Computed values

According to r2SCAN+rVV10, the (110) surface of MgGa2SnAs4 (I-42m) (ending in half a plane of Ga2As2 over MgSnAs2) has an isotropic surface stress f (tensile positive) of 0.6 N/m. According to r²SCAN, the (001) surface of Ba3Ti2S7 (I4/mmm) (S-terminated, with Ba beneath) has an isotropic surface stress f (tensile positive) of 0.5 N/m. According to r2SCAN+rVV10, the (001) surface of Cu2GaAlTe4 (I-42m) (ending in half a plane of Cu over 2 Te) has an isotropic surface stress f (tensile positive) of 0.0 N/m. According to r²SCAN, the (010) surface of EuPdTl2 (Cmcm) (Eu-terminated, with 2 Tl beneath) has an isotropic surface stress f (tensile positive) of 0.6 N/m.